DFT results

- Cu3PSe3S(001) in Cm, outermost layer a half-occupied layer of Cu, subsurface 2 Se, from the bulk band edges: r2SCAN electron affinity 4.10 eV
- beta-Si3N4 in P6_3/m, N-site O (O_N): r2SCAN metastable (+1/0) charge transition level above the VBM 3.44 eV
- AgMnP2O8 in C2/m: r2SCAN average volume per atom 11.5 Å^3/atom
- Ti3Te2 in I4/mmm: r2SCAN+rVV10 exfoliation energy (E_exf) 26.8 meV/Å^2, E_exfol/atom 66 meV/atom, monolayer density of states at the Fermi level 0.60 per eV per atom, Φ_monolayer 4.13 eV, layer thickness d (between outermost atomic centres) 5.66 angstrom
- CaSeO4 in I41/a, C on O's site: r2SCAN with HSE06 band edges unpaired electron count at charge +4 0.00, unpaired electron count at charge +2 0.00, unpaired electron count at charge +1 1, unpaired electron count at charge 0 0.00
- Cu2InAlTe4 in I-42m, Al vacancy, in the growth that favours it most: r2SCAN+rVV10 with HSE06 band edges defect formation energy of the +1 charge state for EF at the valence band edge 2.26 eV, defect formation energy of the 0 charge state for EF at the valence band edge 2.12 eV, defect formation energy of the -1 charge state for EF at the valence band edge 2.19 eV, defect formation energy of the -2 charge state for EF at the valence band edge 2.60 eV, defect formation energy of the -3 charge state for EF at the valence band edge 3.33 eV
- AuLa2P2O(001) in C2/m, outermost layer P, subsurface Au: r2SCAN electron work function 4.74 eV
- Ho3LiGe2O8F2 in C2/c, Ho-site Zr (Zr_Ho), site 8f at 0.12 0.29 0.15: r2SCAN with HSE06 band edges number of unpaired non-4f electrons (q = +1) 0.00, number of unpaired non-4f electrons (q = 0) 1
- MoN(100) in Pnma, outermost layer N, subsurface 2 Mo: r2SCAN electron work function 5.60 eV [observed: MoN (phase not stated): work function 5.33 eV (capacitor top electrode material)]
- Lu3B5O12 in Pmna, Lu-site Pr (Pr_Lu), site 4e at 0.13 0 0, in the growth that favours it most: r2SCAN with HSE06 band edges (remark: further charges may be stable) defect formation energy of the 0 charge state for EF at the valence band edge 0.81 eV
- ordered Hg0.25Cd0.75Se in Pmn2_1, native Se interstitial (Se_i): r2SCAN+rVV10 with HSE06 band edges (+2/+1) charge transition level above the VBM 0.19 eV, (+2/+1) charge transition level below the CBM 0.95 eV, (+1/0) charge transition level above the VBM 0.36 eV, (+1/0) charge transition level below the CBM 0.78 eV
- Ca3Si8P14 in P2_1/c, vacancy on the P sublattice (V_P), site 4e at 0.16 0.55 0.87: DD-RSH-CAM (remark: further charges may be stable) (+1/0) charge transition level above the VBM 0.76 eV, (+1/0) charge transition level below the CBM 0.80 eV, (0/-1) charge transition level above the VBM 1.34 eV, (0/-1) charge transition level below the CBM 0.21 eV
- Ag6W3O20Te4 in C2/c, O-site N (N_O), site 8f at 0.23 0.41 0.45, in equilibrium with the phases into which the crystal would decompose: r2SCAN with HSE06 band edges defect formation energy of the +1 charge state for EF at the valence band edge 4.24 eV, defect formation energy of the 0 charge state for EF at the valence band edge 4.47 eV, defect formation energy of the -1 charge state for EF at the valence band edge 5.43 eV
- Fe6TiGe6 in P6/mmm, dilute-limit Ba incorporation: r2SCAN (remark: it replaces Ti; with a chemical potential of -1.44 eV for the replaced atom) ΔH_sol (elemental solute reference) 1.54 eV
- BaCl2·H2O in Pnma, small electron polaron: r2SCAN EST 0.91 eV, level depth from the CBM (E_CBM − E) 4.77 eV, energy cost of the lattice distortion 3.86 eV, hopping energy barrier E_hop 0.81 eV
- Zn2Ge2AsP3 in C2, (11-1) surface, ending in ZnGeAsP over ZnGeP2, from the bulk band edges: HSE06 VBM depth below vacuum 5.47 eV